Task: estimate the DD-PBE0 on HSE06 geometries result for substitutional Sb paired with interstitial C in silicon (Si) (charge 0, spin 1/2, about Cs symmetry, nucleus: Sb with 4 Si at 2.57 to 2.67 Å, part of the defect, 3.29 Å from the atom with the most spin) (remark: the isotropic part lacks core polarization).
Answer: isotropic ¹²¹Sb hyperfine coupling a 523 MHz and axial ¹²¹Sb hyperfine coupling b (A∥ = a + 2b) -19.8 MHz